Formula	Symmetry	Case	Theory	Density of states within about 0.4 eV of the Fermi level [states/eV per atom]
NaTl	No. 227	substitutional indium impurity at the thallium site (In_Tl), 12.5% In-doped	DFT (PBEsol)	0.285